Computed values

formula	space group	case	functional	remark	result
Cu2ZnGe0.75Sn0.25S4	I-42m	random alloy	DFT-r2SCAN	-	mean separation between nearest-neighbor germanium and sulfur atoms 2.26 angstrom; mean separation between nearest-neighbor tin and sulfur atoms 2.42 angstrom
Ir$_{0.367}$Ga$_{0.633}$N	No. 186	random solid solution	DFT-r2SCAN	Its Ir was calculated without spin, though such an ion may have a moment. In our three tests the state with spin was the lower, so these values may be a wrong state's	mean separation between nearest-neighbor gallium and nitrogen atoms 1.95 angstrom; mean separation between nearest-neighbor iridium and nitrogen atoms 2.05 angstrom
Fe$_{0.062}$B$_{0.938}$As	No. 216	random solid solution	DFT-r2SCAN	-	mean separation between nearest-neighbor boron and arsenic atoms 2.08 angstrom; mean separation between nearest-neighbor iron and arsenic atoms 2.26 angstrom
Gd$_{2}$Si$_{0.125}$Ge$_{0.875}$O$_{5}$	No. 14	random solid solution	DFT-r2SCAN	-	mean separation between nearest-neighbor silicon and oxygen atoms 1.64 angstrom; mean separation between nearest-neighbor germanium and oxygen atoms 1.76 angstrom